1. Mg substituting for Ru at the coincidence interface of RuAl(110) with Ti-terminated TiN(111), one solute atom per 1.64 nm², matched at 13:21 surface cells, rotated by 11.3°, TiN strained by 1.7% and -1.2%: r2SCAN meta-GGA (remark: not checked against measurements; an idealized interface, with no sites tried inside the TiN; the conductor would break within itself first) energy to move a solute from a substitutional site in bulk RuAl to the RuAl fracture surface (negative if bound) -1.53 eV
2. W substituting for Al at the RuAl(110)/Ta-terminated WC-type TaN(0001) coincidence interface, 1.51 nm² of interface per solute atom, surface cell ratio 6:10, relative rotation 24.7°, residual TaN strain 1.6% / -0.5%: r2SCAN meta-GGA (remark: not checked against measurements; an idealized interface, with no sites tried inside the TaN; its electronic state is unsure; the host has moments that may be an artifact; the conductor would break within itself first) energy to move a solute from a substitutional site in bulk RuAl to the RuAl fracture surface (negative if bound) -0.12 eV